{"compound": "monoclinic Ca3P4Zn2", "space_group": "C2/m", "system": "300 K", "method": "r2SCAN", "lattice contribution to the thermal conductivity along a within one grain of size 100 nm [W/m-K]": 2.4, "grain-interior phonon thermal conductivity parallel to b at 100 nm grain size [W/m-K]": 3.6, "c-axis lattice thermal conductivity of a single 100 nm grain [W/m-K]": 2.3}
{"compound": "trigonal Li2Nb2S3Se", "space_group": "P3m1", "system": "600 K", "method": "r2SCAN", "lattice contribution to the thermal conductivity along a within one grain of size 100 nm [W/m-K]": 5.3, "grain-interior phonon thermal conductivity parallel to b at 100 nm grain size [W/m-K]": 5.3, "c-axis lattice thermal conductivity of a single 100 nm grain [W/m-K]": 0.60}
{"compound": "orthorhombic AlCuS4Sn", "space_group": "Imma", "system": "300 K", "method": "r2SCAN", "lattice contribution to the thermal conductivity along a within one grain of size 100 nm [W/m-K]": 3.4, "grain-interior phonon thermal conductivity parallel to b at 100 nm grain size [W/m-K]": 3.2, "c-axis lattice thermal conductivity of a single 100 nm grain [W/m-K]": 2.7}
{"compound": "monoclinic CuO6PdTe", "space_group": "C2/c", "system": "300 K", "method": "r2SCAN", "lattice contribution to the thermal conductivity along a within one grain of size 100 nm [W/m-K]": 8.1, "grain-interior phonon thermal conductivity parallel to b at 100 nm grain size [W/m-K]": 8.5, "c-axis lattice thermal conductivity of a single 100 nm grain [W/m-K]": 4.0}
{"compound": "trigonal BBa2BrO3", "space_group": "P-3m1", "system": "600 K", "method": "r2SCAN", "lattice contribution to the thermal conductivity along a within one grain of size 100 nm [W/m-K]": 1.0, "grain-interior phonon thermal conductivity parallel to b at 100 nm grain size [W/m-K]": 1.0, "c-axis lattice thermal conductivity of a single 100 nm grain [W/m-K]": 0.49}
{"compound": "rhombohedral DyFO", "system": "600 K", "method": "r2SCAN", "lattice contribution to the thermal conductivity along a within one grain of size 100 nm [W/m-K]": 3.2, "grain-interior phonon thermal conductivity parallel to b at 100 nm grain size [W/m-K]": 3.2, "c-axis lattice thermal conductivity of a single 100 nm grain [W/m-K]": 2.2}
{"compound": "InO", "space_group": "I4/mmm", "system": "at 600 K", "method": "r2SCAN", "lattice contribution to the thermal conductivity along a within one grain of size 100 nm [W/m-K]": 7.5, "grain-interior phonon thermal conductivity parallel to b at 100 nm grain size [W/m-K]": 7.5, "c-axis lattice thermal conductivity of a single 100 nm grain [W/m-K]": 4.9}
{"compound": "Ba4GaSbO8", "space_group": "Cmmm", "system": "at 600 K", "method": "r2SCAN", "lattice contribution to the thermal conductivity along a within one grain of size 100 nm [W/m-K]": 1.8, "grain-interior phonon thermal conductivity parallel to b at 100 nm grain size [W/m-K]": 1.5, "c-axis lattice thermal conductivity of a single 100 nm grain [W/m-K]": 1.8}